Compound  Symmetry  Case  Functional  G₀W₀ ionisation potential (IP) [eV]  EA (G0W0, most stable surface) [eV]
BiO2  C2/c  (100) surface  band alignment in G0W0 (on r2SCAN's bands)  6.46  3.94
BiLuO<sub>4</sub>(1 0 0) surface  I-4m2  -  band alignment in G0W0 (on r2SCAN's bands)  7.54  4.94
GaGeLiO<sub>4</sub>(1 1 2) surface  P4<sub>1</sub>22  -  band alignment in G0W0 (on r2SCAN's bands)  9.12  3.34
As<sub>2</sub>O<sub>7</sub>Sn(0 1 0) surface  C2/c  -  band alignment in G0W0 (on r2SCAN's bands)  10.29  4.48
HfNBr  Pmmn  (001) surface  band alignment in G0W0 (on r2SCAN's bands)  7.18  3.66
magnesium dibromide(0001) surface  P-3m1  -  band alignment in G0W0 (on r2SCAN's bands)  9.31  2.22
O<sub>4</sub>SSc<sub>4</sub>Se(10-10) surface  P-6m2  -  band alignment in G0W0 (on r2SCAN's bands)  6.10  3.13
HfO<sub>4</sub>Pb(1 0 0) surface  Cmmm  -  band alignment in G0W0 (on r2SCAN's bands)  8.69  5.91